DFT results

[LDA] wz-Al0.75Sc0.25N with a cation-site Y concentration of 16.7%, (0001) film at -3% biaxial strain, one quasi-random Al28Sc12Y8N48 cell (remark: the same calculation in r2SCAN+rVV10 missed its lab check): basal-plane high-frequency permittivity ε∞,11, 3 ∥ c = 5.70, extraordinary component of the high-frequency dielectric tensor, E ∥ c = 5.87
[HSE06 (partly with r2SCAN force constants) + T-matrix and Boltzmann transport] 4H-SiC, gallium-on-carbon substitution, 4H polytype, hexagonal (h) C site, charge -1, no free-carrier scattering, 1e20 defects/cm³ (remark: the same calculation in r2SCAN missed its lab check on dopants that give free carriers; the defect's scattering is probably a little low): mean phonon-defect scattering rate τ⁻¹ at 2 THz from the force-constant perturbation VK alone = 0.15 ns⁻¹, mean phonon-defect scattering rate τ⁻¹ at 3 THz from the force-constant perturbation VK alone = 0.79 ns⁻¹, mean phonon-defect scattering rate τ⁻¹ at 4 THz from the force-constant perturbation VK alone = 2.7 ns⁻¹, mean phonon-defect scattering rate τ⁻¹ at 6 THz from the force-constant perturbation VK alone = 23 ns⁻¹, mean phonon-defect scattering rate τ⁻¹ at 8 THz from the force-constant perturbation VK alone = 180 ns⁻¹, mean phonon-defect scattering rate τ⁻¹ at 12 THz from the force-constant perturbation VK alone = 100 ns⁻¹
[r2SCAN+rVV10 with HSE06 band edges] alpha-GeSe (Pnma), Cu on Ge's site, in the growth that favours it most, with chemical potentials relative to the elements of -0.21 eV for Cu and 0 eV for Ge (remark: not checked against measurements): defect formation energy of the -1 charge state for EF at the valence band edge = 1.12 eV, defect formation energy of the -2 charge state for EF at the valence band edge = 2.87 eV, defect formation energy of the -3 charge state for EF at the valence band edge = 3.93 eV, defect formation energy with EF halfway between the VBM and CBM = 0.44 eV
[GGA-PBEsol] anatase TiO2 with 1 Sr for Ti and 2 interstitial H in 8 formula units, lowest arrangement found, stress-free, space group P2 (remark: not checked against measurements): ω_min of the optical phonons at Γ (26-atom cell, nonanalytic term excluded) = 57 cm^-1, ω_max(Γ) (optical modes, 26-atom cell, no LO-TO splitting) = 3311 cm^-1
[ωB97M-V//ωB97X-D3(BJ)] gas-phase dissociation ZrCpMe3⁻ → ZrCpMe2 + CH3⁻ (remark: not checked against measurements): ΔE_diss(0 K) = 3.13 eV
[r2SCAN+rVV10//rev-vdW-DF2] *Al(CH3)BrCl → *AlBrCl + *CH3 on the Al-terminated (110) facet of Al3Ta (remark: the same calculation in rev-vdW-DF2 missed its lab check; the saddle has no imaginary mode on a rigid slab): transition-state energy relative to the adsorbed reactant = 0.80 eV, apparent activation barrier, referenced to the gas-phase reactant = -1.38 eV
[r2SCAN+rVV10] a-Al2O3 slab with 7.2 surface OH per nm², reaction O-H* + HfI4 → O-HfI3* + HI, 1.11 nm² cell (remark: this method missed its lab check on barriers; a higher saddle may lie on the way; a lower path may exist; includes a surface proton's move; one patch of a glass that a learned potential made; other bonds change too; the slab has a lower form): barrier height measured from the adsorbed state = 0.89 eV
[scalar-relativistic PBE0] an isolated pair of neutral K and In atoms, lowest electronic state found, head-on collision, by centre-of-mass energy (remark: not checked against measurements): internuclear separation at closest approach for E = 1000 eV = 0.595 Å, internuclear separation at closest approach for E = 3000 eV = 0.4028 Å
[transition-state theory on optB88-vdW//r2SCAN+rVV10] amorphous SiO2 with 4.1 OH per nm², tetrakis(dimethylamido)hafnium adsorbed on a full inhibitor layer of CF3COOH (bound by CF3COOH + OH* → C2O2F3* + H2O; 3.4 per nm²), less one molecule per cell,, 1.45 nm² cell, gas at 10 Pa (remark: not checked against measurements; one patch of a glass that a learned potential made; the slab has a lower form; with estimated vibrations): log10 of the equilibrium fractional coverage of the molecular (non-dissociated) precursor state at 250 °C, ignoring its reactions = -6.5
[B2GP-PLYP-D3(BJ)//ωB97X-D3(BJ)] the gas-phase dissociative electron attachment e⁻ + Ta(NtBu)F3 → TaF3 + NtBu⁻ (remark: not checked against measurements): minimum energy thermochemically required for the reaction at 0 K = 5.91 eV
[LDA on r2SCAN+rVV10 geometries] 6-cation-layer brookite TiO2(100) slab in vacuum, indexed on a 9.2 × 5.4 × 5.1 Å cell, with 3 HF taken up on each face per 28 Å² cell (remark: not checked against measurements; some molecules are loosely bound and turn easily; sensitive to the arrangement of H): absolute value of the vacuum-level discontinuity across the film = 0.01 eV
[B2GP-PLYP-D3(BJ)//ωB97X-D3(BJ)] gaseous Ti(OtBu)⁻, triplet, anion of: (tert-butoxo)titanium (remark: the singlet is spin-contaminated, so the true gap is probably about twice this): triplet-to-singlet electronic energy change = 0.44 eV
[r2SCAN+rVV10] TaCl5 on a clean silicon (100) surface, p(2×2) reconstruction with asymmetric (buckled) dimers, coverage 0.85 per nm², intact (remark: this method missed its lab check; partly dissociated, with a bond stretched by over 18%; at best metastable, as a reacted form is lower in r2SCAN+rVV10): binding energy to the surface (negative if bound) = -2.22 eV
[r2SCAN ΔSCF] amorphous indium-gallium oxide (1:2 In:Ga), In atom (with a share of the trapped electrons; neighbours O at 2.14, 2.18 and 2.31 Å; nearest metal Ga at 2.70 Å; 3.66 Å from the defect) at interstitial H (charge -1; as a hydroxyl; nearest metals In at 2.6 Å, In at 2.8 Å, Ga at 2.9 Å, Ga at 3.0 Å and Ga at 3.4 Å) (remark: not checked against measurements; a learned potential made the glass; metals trap two of the electrons, and in HSE06 such forms are almost never as stable as charge +1; without the cell's charged background, about 0.2 eV higher per unit of positive charge): In 3d core-level shift (CLS) from the mean In binding energy in the pristine film = 0.30 eV
[HSE06 ΔSCF on r2SCAN geometries] a-InGaZnO (In:Ga:Zn = 2:1:1), Ga atom (with a share of the trapped electrons; neighbours O at 1.82, 1.94 and 2.02 Å; nearest metal Zn at 2.34 Å; 2.41 Å from the defect) at interstitial H (charge -1; as a hydroxyl; nearest metals Ga at 2.4 Å, In at 2.7 Å, In at 2.7 Å, In at 2.8 Å and In at 2.8 Å) (remark: not checked against measurements; a learned potential made the glass; metals trap two of the electrons, and in HSE06 such forms are almost never as stable as charge +1; without the cell's charged background, about 0.2 eV higher per unit of positive charge): Ga 2p core-level shift (CLS) from the mean Ga binding energy in the pristine film = -0.62 eV
[HSE] wurtzite GaN (P63mc), antimony-on-nitrogen substitution, charge +2, spin 1, about C1 symmetry, nucleus: Ga with 3 N at 1.89 to 1.90 Å and 1 Sb at 2.51 Å, 2.51 Å from the atom with the most spin (remark: the ground state is unsure; the isotropic part lacks core polarization): isotropic hyperfine parameter a(⁶⁹Ga) = -60.1 MHz, axial hyperfine coupling constant b of ⁶⁹Ga (with A∥ = a + 2b) = 19.2 MHz
[DD-PBE0] +2 charged peroxide defect (self-trapped holes) in amorphous InGaZnO4 with a low density of 5.53 g cm⁻³, on atoms within a few Å of an O site at the top of the valence band, originally bonded to Ga at 1.82 Å, Zn at 2.03 Å, In at 2.05 Å, Fermi level at the conduction band minimum, against the perfect film (remark: a learned potential made the glass; not checked against measurements, and a related check on crystals missed; one site in one model): defect formation energy E^f[X^q] for q = +2 = 4.07 eV
[transition-state theory on r2SCAN+rVV10] clean (110) facet of W, HfCl4 adsorbed on a full inhibitor layer of thiophene (bound by thiophene → C4H4S*; 2.7 per nm²), 1.48 nm² cell (remark: not checked against measurements; with estimated vibrations): Arrhenius parameter Ea of molecular desorption at 250 °C = 0.74 eV, log10 of the prefactor of molecular desorption in s⁻¹ at 250 °C = 18.3, log10 of the molecular desorption rate constant in s⁻¹ at 150 °C = 9.5, log10 of the molecular desorption rate constant in s⁻¹ at 250 °C = 11.2, log10 of the molecular desorption rate constant in s⁻¹ at 350 °C = 12.3
[ωB97M-V//r2SCAN+rVV10] native oxide of molybdenum, modeled as amorphous MoO3 with 4.1 OH per nm², inhibitor layer of butanal (bound by butanal → C4H8O*), 1.46 nm² cell (remark: r2SCAN+rVV10 missed its lab check on layers' densities and losses; one patch of a glass that a learned potential made; some protons have moved; this layer may not form): stepwise reaction energy per added molecule for a coverage increase from 4.1 to 4.8 molecules/nm² = -0.31 eV, stepwise reaction energy per added molecule for a coverage increase from 4.8 to 5.5 molecules/nm² = 0.57 eV
[CCSD(T)//ωB97X-D3(BJ)] O⁻ production by DEA to gas-phase VOBr2 with VBr2 as the neutral fragment (remark: not checked against measurements; some of this molecule's thresholds have a large triples correction): minimum energy thermochemically required for the reaction at 0 K = 4.68 eV
[rev-vdW-DF2//r2SCAN+rVV10] fluorinated monoclinic ZrO2(-111), with 18.0 F per nm², reaction Zr* + F* + Ga(NMe2)3(g) → Zr(NMe2)* + GaF(NMe2)2(g) at a top Zr atom (originally bonded to already come out onto the surface, 6.4 Å from its site, and has 6 F), in a rebuilt form of the surface, 1.33 nm² cell (remark: not checked against measurements; includes a rearrangement of the surface; the surface has many rebuilt forms, and lower ones may exist; the surface is metastable, as it has a lower form): ligand-uptake reaction energy = 0.13 eV
[RPBE on rescaled r2SCAN geometries] PtAl (P213), free-standing 0.95 nm diameter [100] nanowire, 24 atoms per repeat, as Al12Pt12, 300 K, current along the wire (remark: not checked against measurements; very sensitive to the Fermi level): ballistic conductance Gb = 2.94 G₀, area-normalized ballistic conductance = 0.311 ×10¹⁵ S/m², ballistic G/A as a fraction of the bulk value = 1.34, conductivity ratio σ/σ_bulk assuming equal, constant relaxation times = 0.596
[HSE] interstitial O near the interface of amorphous HfO2 on amorphous InGaZnO4, 0.5 Å into the amorphous HfO2 from interface 1, bonded to 1 Hf + 1 O + 1 Zn at charge 0, bonded to 1 Hf + 1 In + 1 Zn at charge -2 (remark: one site in one model; its depth differs with its charge): total spin magnetisation in charge state -2 = 0.00 Bohr magnetons, closest-neighbor bond length of the O atom, to Zn, charge state -2 = 2.03 Å, IAO-based partial atomic charge on O at total charge -2 = -0.95 e
[r2SCAN-D4//PBE0-D3(BJ)] gas-phase reaction SbH2(nPr) → SbH + C3H8 (remark: not checked against measurements): ΔrH(298 K) = 61.2 kJ/mol